Computed values

When TiMo3B4 (Pmm2) is calculated with r²SCAN, the density of states within about 0.2 eV of the Fermi level is 0.360 states/eV per atom.
We ran GGA-PBEsol on MoPt2Al (P4/mmm) and found that its density of states within about 0.2 eV of the Fermi level is 0.735 states/eV per atom, its mean Fermi velocity is 4.260 10⁵ m/s, its shear modulus (Hill average) is 101.7 GPa, its Young's modulus (Hill average) is 268.8 GPa, its elastic constant C11 is 451.1 GPa and its elastic constant C12 is 95.71 GPa.
When BaMgGa (P4/nmm) is calculated with HSE, the density of states within about 0.2 eV of the Fermi level is 0.670 states/eV per atom.
When Cu3BiS4 (I-42m) is calculated with HISS, the density of states within about 0.2 eV of the Fermi level is 0.238 states/eV per atom.
We ran optB88-vdW on Ir8PdPt (P4/m) and found that its density of states within about 0.2 eV of the Fermi level is 1.120 states/eV per atom.
When HfTiSe2Te2 (P2/m) (+2% uniaxial strain along [010], other dimensions held) is calculated with optB88-vdW, the density of states within about 0.2 eV of the Fermi level is 0.276 states/eV per atom, the energy relative to the unstrained cell is 2.487 meV/atom and the uniaxial stress, positive in tension is 1.497 GPa.
When V2GaC (R3m) is calculated with r2SCAN+SOC, the density of states within about 0.2 eV of the Fermi level is 0.526 states/eV per atom and the mean Fermi velocity is 3.251 10⁵ m/s.
When PuCl3 (P63/m) (+3% biaxial strain parallel to (0001)) is calculated with GGA-PBEsol (remark: doubtful), the density of states within about 0.2 eV of the Fermi level is 2.318 states/eV per atom and the spin polarisation near the Fermi level is 100 %.